DFT results

## ottemannite Sn2S3 (100) (#62)
r2SCAN+rVV10 results
E_surf: 0.33 J m⁻²